DFT results

W7MoSe16 [P-6m2], interstitial H, in the growth that favours it most / r²SCAN+rVV10 with HSE06 band edges / formation energy (EF = Eg/2): 1.70 eV
rhombohedral perovskite CsGeCl3 (11-20), terminated by Cl over CsGeCl, from the bulk band edges / hybrid DFT (HSE06) / CBM depth below vacuum: 2.90 eV
Rb2PdSe2 (010) [#71], terminated by Se over Rb2Pd, from the bulk band edges / hybrid DFT (HSE06) / CBM depth below vacuum: 3.60 eV
Ba2ZrS4 [I4/mmm], Nb on Zr's site, in the growth that favours it most / r²SCAN+rVV10 with HSE06 band edges (remark: further charges may be stable; The perfect crystal gains by a distortion that a defect or a carrier set off in another calculation, so it is probably unstable at 0 K, and these numbers are for the undistorted form) / formation energy (EF = Eg/2): -0.22 eV
CoNi3 (001) [#47], terminated by half a plane of Ni over Ni and Co / DFT (r2SCAN) / vertical relaxation of surface nickel (negative towards the centre of the slab): -0.14 angstrom
Pb0.5In0.5Te [Fm-3m], random alloy / r²SCAN+rVV10 / volume: 31.9 Å³/atom
α-FeP4 [#14] / DFT (r2SCAN) / calculated band gap Eg: 1.23 eV [measured: band gap 0.32 eV (monoclinic, 300 K, thermal gap, twice the resistivity activation energy, resistivity vs temperature)]
Fe2MoAl [Fm-3m], (111) surface, ending in half a plane of Al over Fe / DFT (r2SCAN) / surface energy per unit area: 2.63 J m-2
CsKZrS3 [#15], substitutional Ba on the Cs site (BaCs) / r²SCAN+rVV10 with HSE06 band edges (remark: further charges may be stable) / unpaired-spin count for q = +1: 0.00 / unpaired-spin count for q = 0: 1
BaGa4O7 [#176], neutral missing O atom (VO), under O-rich growth conditions, 2a site at x = 0, y = 0, z = 0.25 / DFT (r2SCAN) / formation energy without structural relaxation: 5.32 eV / change in total magnetic moment: 0.0 μB
ZnInAlO4 [Cmcm], neutral O vacancy, site 8f at 0 0.24 0.52, O-rich / DFT (r2SCAN) / formation energy E_f: 5.20 eV
Cu2CdSn0.333Ge0.667Se4 [#121], random-alloy phase / DFT (r2SCAN) / mean nearest-neighbour Sn–Se distance: 2.57 angstrom / mean nearest-neighbour Ge–Se distance: 2.41 angstrom
K2Cu(CO3)2 (100) [#43], terminated by O over KCO, O and Cu / DFT (r2SCAN) / surface LUMO depth below the bulk conduction band minimum: 0.52 eV / directionally averaged tensile surface stress: 0.2 N/m
NiGe2 (001) [#64], terminated by half a plane of Ge over Ge / DFT (r2SCAN) / directionally averaged tensile surface stress: -0.3 N/m
Rb2WBr6 (110) [#12], terminated by RbBr3 over W / r²SCAN+U+rVV10 / surface energy per unit area: 0.16 J m-2
TbAg2Si2 [I4/mmm], (001) surface, ending in Si over Tb / DFT (r2SCAN) / workfunction: 4.90 eV